Formula; Symmetry; Functional; Remark; Enthalpy of mixing ΔH_mix from the P63/mmc end members BaO and CaO [meV atom⁻¹]
BaCa3O4; P63/mmc; PBEsol+D3(BJ); doubtful: it includes the strain energy of another functional's geometry; 159.1